First-principles data

RPBE + Boltzmann transport gives orthorhombic MoCo2B4 (space group Immm, No. 71) (remark: the same calculation in r2SCAN missed its lab check) a phonon-limited resistivity at 373 K (along a) of 15.9 μΩ cm, a phonon-limited resistivity at 373 K (along b) of 13.7 μΩ cm, a phonon-limited resistivity at 373 K (along c) of 21.6 μΩ cm and a phonon-limited resistivity at 373 K (averaged over directions) of 16.5 μΩ cm. r2SCAN + Boltzmann transport predicts that WPt2 (space group Immm) (remark: this method missed its lab check) has a phonon-limited resistivity at 373 K (along a) of 11.7 μΩ cm, a phonon-limited resistivity at 373 K (along b) of 24.7 μΩ cm, a phonon-limited resistivity at 373 K (along c) of 46.5 μΩ cm and a phonon-limited resistivity at 373 K (averaged over directions) of 20.3 μΩ cm. PBEsol + Boltzmann transport predicts that orthorhombic LiRh3 (space group Imm2, No. 44) (remark: the same calculation in r2SCAN missed its lab check) has a phonon-limited resistivity at 373 K (along a) of 9.86 μΩ cm, a phonon-limited resistivity at 373 K (along b) of 23.8 μΩ cm, a phonon-limited resistivity at 373 K (along c) of 15.7 μΩ cm and a phonon-limited resistivity at 373 K (averaged over directions) of 14.5 μΩ cm. RPBE + Boltzmann transport predicts that orthorhombic Lu2Ni2In (space group Cmmm, No. 65) (with lattice parameters ordered a < b) (remark: the same calculation in r2SCAN missed its lab check) has a phonon-limited resistivity at 373 K (along a) of 14.4 μΩ cm, a phonon-limited resistivity at 373 K (along b) of 40.9 μΩ cm, a phonon-limited resistivity at 373 K (along c) of 17.0 μΩ cm and a phonon-limited resistivity at 373 K (averaged over directions) of 19.6 μΩ cm.